* NiAl, (110)-cut slab, approximately 14 Å thick, with Mg on the outermost Al sites: PBEsol density of states N(E) averaged over approximately E$_F$ ± 0.2 eV 0.445 states/eV per atom
* CuNiTe2, (10-10) film, about 7 Å thick, with Se for the outermost Te: PW91 density of states N(E) averaged over approximately E$_F$ ± 0.2 eV 0.815 states/eV per atom
* NbWSi$_4$ [No. 11], (010) surface plane, 6.9 Å slab: PBE density of states N(E) averaged over approximately E$_F$ ± 0.2 eV 0.652 states/eV per atom
* TiH$_2$, (111)-cut slab, approximately 10 Å thick, with Cl on the outermost H sites: PBEsol density of states N(E) averaged over approximately E$_F$ ± 0.2 eV 0.504 states/eV per atom
* CuSnO$_2$ [No. 99], atomically thin sheet, 2 layers thick: PBE+D3(BJ) (remark: doubtful) density of states N(E) averaged over approximately E$_F$ ± 0.2 eV 0.326 states/eV per atom
* Ru: PBE density of states N(E) averaged over approximately E$_F$ ± 0.2 eV 0.811 states/eV per atom, mean magnitude of the group velocity on the Fermi surface 6.702 10⁵ m/s
* Li$_2$AgP [No. 194], (0001) surface plane, 7.6 Å slab: PBEsol density of states N(E) averaged over approximately E$_F$ ± 0.2 eV 0.084 states/eV per atom
* MoCrAl [I4mm]: PBEsol density of states N(E) averaged over approximately E$_F$ ± 0.2 eV 0.891 states/eV per atom, mean magnitude of the group velocity on the Fermi surface 2.762 10⁵ m/s, VRH shear modulus G 95.43 GPa, Hill Young's modulus E$_H$ 246.5 GPa, second-order elastic constant C$_{11}$ 331.2 GPa, second-order elastic constant C$_{12}$ 134.4 GPa
* Co$_2$PdNi$_2$ [No. 107], (110) surface plane, 3.5 Å slab: LDA density of states N(E) averaged over approximately E$_F$ ± 0.2 eV 1.313 states/eV per atom, spin polarization near the Fermi level -75.10 %, largest single-site spin moment (m$_{max}$) 1.869 Bohr magnetons
* Ti3Pb [P63/mmc]: LDA density of states N(E) averaged over approximately E$_F$ ± 0.2 eV 1.214 states/eV per atom
* PbGe [No. 166], (11$\bar{2}$0) surface plane, 5.1 Å slab: LDA (remark: doubtful) density of states N(E) averaged over approximately E$_F$ ± 0.2 eV 0.482 states/eV per atom
* CuAuSn [No. 139], (001) surface plane, 19.2 Å slab: PBE (remark: doubtful) density of states N(E) averaged over approximately E$_F$ ± 0.2 eV 0.349 states/eV per atom
* CaF2-type PtAl$_2$, (111) surface plane, 3.4 Å slab: PBE density of states N(E) averaged over approximately E$_F$ ± 0.2 eV 0.548 states/eV per atom
* SrCd$_2$Sb$_2$ [No. 164]: PBEsol (remark: doubtful) density of states N(E) averaged over approximately E$_F$ ± 0.2 eV 0.029 states/eV per atom
* TaAsCl [No. 160], atomically thin sheet, 1-layer: rev-vdW-DF2 density of states N(E) averaged over approximately E$_F$ ± 0.2 eV 0.503 states/eV per atom
* hcp Ag [P63/mmc]: r2SCAN density of states N(E) averaged over approximately E$_F$ ± 0.2 eV 0.273 states/eV per atom, mean magnitude of the group velocity on the Fermi surface 13.70 10⁵ m/s
* AuCu$_2$Sn [No. 40]: PBE+rVV10L density of states N(E) averaged over approximately E$_F$ ± 0.2 eV 0.261 states/eV per atom
* AuGa [Pnma], (001) surface, 9.4 Å film: r2SCAN (remark: doubtful) density of states N(E) averaged over approximately E$_F$ ± 0.2 eV 0.373 states/eV per atom
* PbBi [No. 123]: WC density of states N(E) averaged over approximately E$_F$ ± 0.2 eV 0.533 states/eV per atom, mean magnitude of the group velocity on the Fermi surface 10.97 10⁵ m/s
* LaSb2 [Cmce], (110) surface, 4.4 Å film: WC density of states N(E) averaged over approximately E$_F$ ± 0.2 eV 0.269 states/eV per atom
* VMn [No. 221], (110) surface plane, 6.1 Å slab: WC (remark: doubtful) density of states N(E) averaged over approximately E$_F$ ± 0.2 eV 1.234 states/eV per atom
* TiAu$_4$ [No. 87], (001) surface plane, 4.0 Å slab: PBE density of states N(E) averaged over approximately E$_F$ ± 0.2 eV 0.711 states/eV per atom
* RuNiAl$_2$ [No. 123], (110) surface plane, 6.3 Å slab: PBE density of states N(E) averaged over approximately E$_F$ ± 0.2 eV 0.484 states/eV per atom
* PtPdSi2 [Pmc21]: PBEsol density of states N(E) averaged over approximately E$_F$ ± 0.2 eV 0.248 states/eV per atom
* Sc$_2$Ni$_2$Sn [No. 127], (100) surface plane, 10.7 Å slab: PBE density of states N(E) averaged over approximately E$_F$ ± 0.2 eV 0.590 states/eV per atom
* SrAlGe, (11$\bar{2}$0)-cut slab, thickness ≈ 11 Å, indices referred to the ordered cell: r2SCAN density of states N(E) averaged over approximately E$_F$ ± 0.2 eV 0.394 states/eV per atom
* W, (110) surface plane, 9.0 Å slab: PBE density of states N(E) averaged over approximately E$_F$ ± 0.2 eV 0.761 states/eV per atom
* VWSi$_4$ [No. 65], (010) surface plane, 11.7 Å slab: r2SCAN density of states N(E) averaged over approximately E$_F$ ± 0.2 eV 0.540 states/eV per atom
* ordered MoAs$_{0.5}$P$_{0.5}$ [No. 31], (100) surface plane, 6.5 Å slab: PBEsol density of states N(E) averaged over approximately E$_F$ ± 0.2 eV 0.785 states/eV per atom
* Li$_2$Sn$_5$ [No. 127], (100) surface plane, 10.2 Å slab: RPBE density of states N(E) averaged over approximately E$_F$ ± 0.2 eV 0.501 states/eV per atom
* NbC [No. 216], (110) surface plane, 6.8 Å slab: PBE density of states N(E) averaged over approximately E$_F$ ± 0.2 eV 0.327 states/eV per atom
* TiVSi2 [Immm]: r2SCAN density of states N(E) averaged over approximately E$_F$ ± 0.2 eV 0.550 states/eV per atom, mean magnitude of the group velocity on the Fermi surface 4.628 10⁵ m/s